Ni<sub>2</sub>GeSi [P2<sub>1</sub>/m], (001) biaxial strain, ε = -2.4%
functional: DFT-PBEsol
lattice parameter along the a axis: 5.103 Å
lattice parameter b: 3.290 Å
cell length c: 5.818 Å
ρ: 7.416 g/cm³
average nearest-neighbor distance: 2.276 Å
smallest first-neighbour distance of silicon: 2.247 Å